DFT results

We ran r2SCAN meta-GGA on the (101) surface of orthorhombic Cr1 S1 Se1 (Imma) (slab: large) and found that its r2SCAN E_ad(COOH) is -1.75 eV, its r2SCAN E_ad(HCOO) is -1.52 eV and its ΔE_ad(COOH) − ΔE_ad(HCOO) from DFT with r²SCAN is -0.23 eV.